Computed values

| Compound | Space group | System | Functional | Remark | Result | experiment |
|---|---|---|---|---|---|---|
| GaAlN2 | P3m1 | P3m1 order with 17% unlike pairs | PW91 | - | calculated E<sub>gap</sub> 2.4 eV | - |
| SiGe | Cm | +1.5% shear strain between [010] and [001] | HSE06@PBE | - | calculated E<sub>gap</sub> 1.0 eV | Si0.5Ge0.5 (alloy, amorphous): optical gap = 1.45 eV (film, hydrogenated a-Si,Ge:H, about 50 at.% Ge, glow discharge, Tauc plot) |
| MoZrTiS6 | - | sheet | PBE+rVV10L | - | electronic density of states near the Fermi level (within about 0.2 eV) 0.513 states/eV per atom; degree of spin polarisation around E<sub>F</sub> 22.78 %; largest local magnetic moment (spin contribution) 0.989 μ_B | - |
| Sn<sub>5</sub>Si<sub>3</sub> | P3m1 | -0.75% biaxial strain in the (0001) plane | MACE-MPA-0 (machine-learned potential) | - | cell volume per atom 29 Å³ per atom | - |
| B2 ZnAu | - | - | PET-MAD-S 1.6 (machine-learned potential) | - | formation energy from the elements -0.2 eV per atom | formation enthalpy = -46.1 kJ/mol (298 K) |
| ZrSnS4 | P-3m1 | - | rVV10 | - | formation energy from the elements -1.1 eV per atom | - |
| orthorhombic PtSi | Pnma | -1.2% biaxial strain in the (001) plane | PBE | doubtful: the k-mesh, or the interpolation on it, may be too coarse | electronic density of states near the Fermi level (within about 0.2 eV) 0.230 states/eV per atom | - |
| Mg<sub>4</sub>Se<sub>3</sub>S | Pm-3m | - | optB88-vdW | - | ν<sub>VRH</sub> 0.207; v<sub>L</sub> (polycrystal) 5.778 km/s; transverse elastic wave velocity in the polycrystal 3.512 km/s; Debye temperature from elastic wave velocities 423.0 K | - |
| YGaN<sub>2</sub> | P3m1 | -2.4% biaxial strain in the (0001) plane | PBE | doubtful: it includes the strain energy of another functional's geometry | energy relative to the unstrained structure 17.76 meV atom⁻¹ | - |
| L10 AuCu | P4/mmm | +1% biaxial strain in the (001) plane | rev-vdW-DF2 | - | electronic density of states near the Fermi level (within about 0.2 eV) 0.306 states/eV per atom; half-trace of the in-plane stress tensor (compression negative) 1.096 GPa | - |
| MgZnO<sub>2</sub> | P3m1 | - | LDA | doubtful: it includes the strain energy of another functional's geometry | formation energy from the elements -2.2 eV per atom | - |
| CdMnCl<sub>4</sub> | - | sheet, -2% uniaxial strain in its plane, at right angles to a shortest lattice vector | PBE+U | - | average electron effective mass 0.47 m₀ | - |